Calculated properties

LAK with a full core hole on r2SCAN geometries gives an O atom (neighbours Zn at 1.91 Å (which has 4 O), Zn at 1.91 Å (4 O), Zn at 1.96 Å (4 O), Zn at 2.30 Å (5 O); 2.58 Å from the defect) at an O vacancy (charge +2; the missing O was bonded to 1 In and 2 Zn; nearest metals Zn at 2.2 Å, Zn at 2.3 Å, In at 2.4 Å, Zn at 3.1 Å and In at 3.1 Å) in In-Ga-Zn oxide (amorphous, 2:1:3 metal atomic ratio) (remark: such values missed their lab check; a learned potential made the glass) a shift in the O K-edge absorption threshold with respect to the same atom without the defect of -0.40 eV and a ΔE<sub>centroid</sub> (O K-edge XAS, relative to the same atom without the defect) of -0.03 eV.